First-principles data

homogeneous gas-phase protolytic reaction between In(CH3)2(OH) and H2O producing In(CH3)(OH)2 and CH4 by transition-state theory with Eckart tunneling on r2SCAN-D4//ωB97X-D3(BJ) (remark: the same calculation in ωB97M-V missed its lab check on rates) -> log10 of the rate constant in cm³ molecule⁻¹ s⁻¹ (100 °C, high-pressure limit) -19.1, log10 of the rate constant in cm³ molecule⁻¹ s⁻¹ (200 °C, high-pressure limit) -18.0, log10 of the rate constant in cm³ molecule⁻¹ s⁻¹ (300 °C, high-pressure limit) -17.2, log10 of the rate constant in cm³ molecule⁻¹ s⁻¹ (400 °C, high-pressure limit) -16.6
the gas-phase ligand exchange ReF6 + SiCl4 → ReClF5 + SiCl3F by transition-state theory with Eckart tunneling on r2SCAN-D4//ωB97X-D3(BJ) (remark: not checked against measurements; strong spin-orbit coupling is left out) -> log10 of the rate constant in cm³ molecule⁻¹ s⁻¹ (100 °C, high-pressure limit) -31.7, log10 of the rate constant in cm³ molecule⁻¹ s⁻¹ (200 °C, high-pressure limit) -28.2, log10 of the rate constant in cm³ molecule⁻¹ s⁻¹ (300 °C, high-pressure limit) -25.8, log10 of the rate constant in cm³ molecule⁻¹ s⁻¹ (400 °C, high-pressure limit) -24.2
homogeneous gas-phase protolytic reaction between GeH3F and HF producing GeH2F2 and H2 by transition-state theory with Eckart tunneling on r2SCAN-D4//ωB97X-D3(BJ) (remark: the same calculation in ωB97M-V missed its lab check on rates) -> log10 of the rate constant in cm³ molecule⁻¹ s⁻¹ (100 °C, high-pressure limit) -27.6, log10 of the rate constant in cm³ molecule⁻¹ s⁻¹ (200 °C, high-pressure limit) -24.4, log10 of the rate constant in cm³ molecule⁻¹ s⁻¹ (300 °C, high-pressure limit) -22.3, log10 of the rate constant in cm³ molecule⁻¹ s⁻¹ (400 °C, high-pressure limit) -20.8
the gas-phase protolysis TaH3Cp2 + HI → TaH2Cp2I + H2 by transition-state theory with Eckart tunneling on r2SCAN-D4//ωB97X-D3(BJ) (remark: the same calculation in ωB97M-V missed its lab check on rates) -> log10 of the rate constant in cm³ molecule⁻¹ s⁻¹ (100 °C, high-pressure limit) -19.3, log10 of the rate constant in cm³ molecule⁻¹ s⁻¹ (200 °C, high-pressure limit) -17.9, log10 of the rate constant in cm³ molecule⁻¹ s⁻¹ (300 °C, high-pressure limit) -16.9, log10 of the rate constant in cm³ molecule⁻¹ s⁻¹ (400 °C, high-pressure limit) -16.2
homogeneous gas-phase protolytic reaction between TaF5 and PH3 producing Ta(PH2)F4 and HF by transition-state theory with Eckart tunneling on ωB97M-V//ωB97X-D3(BJ) (remark: this method missed its lab check on rates) -> log10 of the rate constant in cm³ molecule⁻¹ s⁻¹ (100 °C, high-pressure limit) -30.5, log10 of the rate constant in cm³ molecule⁻¹ s⁻¹ (200 °C, high-pressure limit) -26.8, log10 of the rate constant in cm³ molecule⁻¹ s⁻¹ (300 °C, high-pressure limit) -24.4, log10 of the rate constant in cm³ molecule⁻¹ s⁻¹ (400 °C, high-pressure limit) -22.6
the gas-phase abstraction SiCl(CH3)3 + NH2 → SiCl(CH2)(CH3)2 + NH3 by transition-state theory with Eckart tunneling on CCSD(T)//ωB97X-D3(BJ) (remark: this method's rates of abstraction were about tenfold off measurements) -> log10 of the rate constant in cm³ molecule⁻¹ s⁻¹ (100 °C, high-pressure limit) -17.2, log10 of the rate constant in cm³ molecule⁻¹ s⁻¹ (200 °C, high-pressure limit) -16.5, log10 of the rate constant in cm³ molecule⁻¹ s⁻¹ (300 °C, high-pressure limit) -15.9, log10 of the rate constant in cm³ molecule⁻¹ s⁻¹ (400 °C, high-pressure limit) -15.4
ligand exchange between RuF5 and SiH3N(CH3)2 to give Ru(N(CH3)2)F4 and SiH3F in the gas phase by transition-state theory with Eckart tunneling on ωB97M-V//ωB97X-D3(BJ) (remark: not checked against measurements; in ωB97M-V at 300 °C it's limited by collisions, so only an upper bound; needs a change of spin, so may be far slower; overstated, as the saddle lies below the reactants) -> log10 of the rate constant in cm³ molecule⁻¹ s⁻¹ (100 °C, quartet path, high-pressure limit) -9.5, log10 of the rate constant in cm³ molecule⁻¹ s⁻¹ (200 °C, quartet path, high-pressure limit) -9.5, log10 of the rate constant in cm³ molecule⁻¹ s⁻¹ (300 °C, quartet path, high-pressure limit) -9.4, log10 of the rate constant in cm³ molecule⁻¹ s⁻¹ (400 °C, quartet path, high-pressure limit) -9.4
the gas-phase abstraction Ga(CH3)3 + F → Ga(CH2)(CH3)2 + HF by transition-state theory with Eckart tunneling on PW6B95-D3(BJ)//ωB97X-D3(BJ) (remark: in ωB97M-V at 300 °C it's limited by collisions, so only an upper bound; overstated, as the saddle lies below the reactants; the pair may be trapped as a complex) -> log10 of the rate constant in cm³ molecule⁻¹ s⁻¹ (100 °C, high-pressure limit) -9.3, log10 of the rate constant in cm³ molecule⁻¹ s⁻¹ (200 °C, high-pressure limit) -9.2, log10 of the rate constant in cm³ molecule⁻¹ s⁻¹ (300 °C, high-pressure limit) -9.2, log10 of the rate constant in cm³ molecule⁻¹ s⁻¹ (400 °C, high-pressure limit) -9.1
the gas-phase abstraction Rh(EtCp)(CO)2 + NH2 → Rh(cyclo[C(CH2CH2)CHCHCHCH])(CO)2 + NH3 by transition-state theory with Eckart tunneling on PBE0-D3(BJ)//ωB97X-D3(BJ) (remark: not checked against measurements) -> log10 of the rate constant in cm³ molecule⁻¹ s⁻¹ (100 °C, high-pressure limit) -15.5, log10 of the rate constant in cm³ molecule⁻¹ s⁻¹ (200 °C, high-pressure limit) -15.2, log10 of the rate constant in cm³ molecule⁻¹ s⁻¹ (300 °C, high-pressure limit) -14.9, log10 of the rate constant in cm³ molecule⁻¹ s⁻¹ (400 °C, high-pressure limit) -14.7
the gas-phase reaction MoO2Br2 + Si(NH2)(OSiH3)3 → MoO(OSi(OSiH3)3)(NH2)Br2, second reactant: a molecular model of an amino group on oxide; surface modeled: silicon oxynitride by transition-state theory with Eckart tunneling on PW6B95-D3(BJ)//ωB97X-D3(BJ) (remark: not checked against measurements; another of the model's groups binds in the highest saddle, which may lie too low) -> log10 of the rate constant in cm³ molecule⁻¹ s⁻¹ (100 °C, high-pressure limit) -18.7, log10 of the rate constant in cm³ molecule⁻¹ s⁻¹ (200 °C, high-pressure limit) -18.7, log10 of the rate constant in cm³ molecule⁻¹ s⁻¹ (300 °C, high-pressure limit) -18.6, log10 of the rate constant in cm³ molecule⁻¹ s⁻¹ (400 °C, high-pressure limit) -18.6
the gas-phase protolysis AlH(CH3)2 + (CH3)2NNH2 → AlH(CH3N(CH3)NH)(CH3) + CH4 by transition-state theory with Eckart tunneling on PW6B95-D3(BJ)//ωB97X-D3(BJ) (remark: the same calculation in ωB97M-V missed its lab check on rates) -> log10 of the rate constant in cm³ molecule⁻¹ s⁻¹ (100 °C, high-pressure limit) -17.1, log10 of the rate constant in cm³ molecule⁻¹ s⁻¹ (200 °C, high-pressure limit) -16.8, log10 of the rate constant in cm³ molecule⁻¹ s⁻¹ (300 °C, high-pressure limit) -16.6, log10 of the rate constant in cm³ molecule⁻¹ s⁻¹ (400 °C, high-pressure limit) -16.3
gas-phase protolysis Pt(CH3)3Cp + CH3CH2OH → Pt(CH3CH2O)(CH3)2Cp + CH4 by transition-state theory with Eckart tunneling on PBE0-D3(BJ)//ωB97X-D3(BJ) (remark: the same calculation in ωB97M-V missed its lab check on rates) -> log10 of the rate constant in cm³ molecule⁻¹ s⁻¹ (100 °C, high-pressure limit) -38.4, log10 of the rate constant in cm³ molecule⁻¹ s⁻¹ (200 °C, high-pressure limit) -33.6, log10 of the rate constant in cm³ molecule⁻¹ s⁻¹ (300 °C, high-pressure limit) -30.4, log10 of the rate constant in cm³ molecule⁻¹ s⁻¹ (400 °C, high-pressure limit) -28.1